DFT results

With PBEsol, we obtain for Ga1 Nb1 [Cmcm] (-1.5% biaxial strain in (010), no Poisson relaxation) an average Fermi velocity of 4.678 10⁵ m/s, an energy difference ΔE with respect to the unstrained lattice of 9.577 meV per atom and a ⟨σ_∥⟩ (tension positive) of -6.559 GPa.
Calculations on Rh [P6_3/mmc] with HSE06 yield an average Fermi velocity of 4.865 10⁵ m/s.
Calculations on LiO [P42/mmc] with PBEsol (remark: doubtful) yield an average Fermi velocity of 2.809 10⁵ m/s and a Drude ħω_p (ab-plane component) of 1.521 eV.
Calculations on Rh2CuV [Fm-3m] (on the lattice of Rh2CuPb) with r²SCAN+SOC yield an average Fermi velocity of 2.412 10⁵ m/s.